[GGA-PBE] Al₂N₇Sc₄Y (C2/m): ΔHf = -1.54 eV/atom
[PBEsol+D3] S₂Si (P2₁/c), sheet, 1 layer thick: electron affinity (EA) = 3.31 eV